First-principles data

According to LDA on r2SCAN+rVV10 geometries, a shorted capacitor of polar (Pca21) Hf0.5Zr0.5O2 (001) between Mo(110) electrodes (8 cation planes thick, ordered alloy, bcc Mo strained to fit the film, abrupt single-domain model, polarization counted from cubic fluorite, polarized from bottom to top, with one added O atom in the top electrode, one per 79 Å², neutral cell) (remark: not checked against measurements) has an uncorrected E_form of the added O (reference O₂, 0 K) of -2.66 eV.